First-principles data

Hg2MgTe6Zn3 (C2, no. 5), ε_biax = +1.6% in the (001) plane, all other strains zero | DFT-HSE06 | theoretical minimum direct energy gap: 1.315 eV | strain energy Es: 4.366 meV per atom | mean in-plane stress σ∥ (positive = tensile): 1.404 GPa
ilmenite-type zinc metagermanate (R-3, no. 148), shear strain of +4.5% between the [1-100] and [0001] directions | SCAN | theoretical minimum direct energy gap: 3.223 eV
Hg2MgTe4Zn (Pmm2, no. 25) | DFT-HSE06 | theoretical minimum direct energy gap: 1.125 eV
BaRb2S4Zn2 (C2/m, no. 12) | DFT-HSE06 | theoretical minimum direct energy gap: 3.156 eV
AsGeS3 (C2/m, no. 12), in the unit cell of SiAsS3 | DFT-HSE06 | theoretical minimum direct energy gap: 2.344 eV | median energy of optical excitations: 4.881 eV
Mo4S6TeSe (Pm) | vdW-DF2 | theoretical minimum direct energy gap: 0.998 eV
BrINa (Cm, no. 8) | HISS | theoretical minimum direct energy gap: 1.964 eV
LaPtSbO6 (P312), -2.4% biaxial strain in the (10-10) plane | B3LYP | theoretical minimum direct energy gap: 4.608 eV